First-principles data

Task: estimate the DFT (r2SCAN) result for MgIr<sub>4</sub>Zn<sub>2</sub>Ge (P4/mmm, #123).
Answer: density of states at the Fermi level 0.22 per eV per atom